Within PBEsol, Ga5As4Sb (Cm) (+4.5% uniaxial strain along [010], other dimensions held) is found to have an energy relative to the unstrained cell of 17.28 meV/atom and a uniaxial stress, positive in tension of 4.911 GPa.
Within MACE-MPA-0 (machine-learned potential), Al1 Cr4 Cu1 Te8 (#216) (uniaxial strain ε = -1.2% along [110]) is found to have an energy relative to the unstrained cell of 0.616 meV/atom and a uniaxial stress, positive in tension of -0.596 GPa.
2H-CuGaO₂ (#194) (+3% (0001) biaxial strain) was studied in WC, where its energy relative to the unstrained cell equals 14.67 meV/atom.
Within MEAM (force field), Fe1 Pd1 (#166) (-2% (101̄0) biaxial strain) is found to have an energy relative to the unstrained cell of 8.248 meV/atom and a mean in-plane stress, positive in tension of -4.991 GPa.
Within PET-OMat-S (machine-learned potential), Cr1 In1 O3 (#161) (-1% (112̄0) biaxial strain) is found to have an energy relative to the unstrained cell of 1.905 meV/atom and a mean in-plane stress, positive in tension of -2.642 GPa.
ordered Sn₀.₅Ge₀.₅ (#44) (+0.5% (001) biaxial strain) was studied in GFN1-xTB (tight binding), where its energy relative to the unstrained cell equals 0.372 meV/atom and its mean in-plane stress, positive in tension equals 0.398 GPa.
wurtzite Si₀.₅Ge₀.₅ (#186) (uniaxial strain ε = -2.4% along [0001]) was studied in PBE, where its energy relative to the unstrained cell equals 7.105 meV/atom and its uniaxial stress, positive in tension equals -4.332 GPa.
Within EAM (force field), Co2AgCu (P2/m) (+1.5% biaxial strain in the (001) plane) is found to have an energy relative to the unstrained cell of 4.329 meV/atom and a mean in-plane stress, positive in tension of 3.425 GPa.
As1 Fe3 P2 Rh3 (#6) (ε = +2.25% along [010], all other strain components zero) was studied in MACE-MPA-0 (machine-learned potential), where its energy relative to the unstrained cell equals 4.774 meV/atom and its uniaxial stress, positive in tension equals 5.128 GPa.
Within GFN1-xTB (tight binding), ordered CoGe₀.₂₅Si₀.₇₅ (#4) (ε = +1.5% along [001], all other strain components zero) is found to have an energy relative to the unstrained cell of 2.283 meV/atom and a uniaxial stress, positive in tension of 3.872 GPa.
Within SevenNet-l3i5 (machine-learned potential), hexagonal NiTe (-1.5% equibiaxial strain in (0001), other strain components zero) is found to have an energy relative to the unstrained cell of 6.602 meV/atom and a mean in-plane stress, positive in tension of -3.951 GPa.
Within r2SCAN+D3(BJ), Te5Se7 (P1) (+2% biaxial strain in the (001) plane, other dimensions held) (remark: doubtful: it relaxed to a cell whose proportions differ from the given one's by over 8%) is found to have an energy relative to the unstrained cell of 4.731 meV/atom and a mean in-plane stress, positive in tension of 1.282 GPa.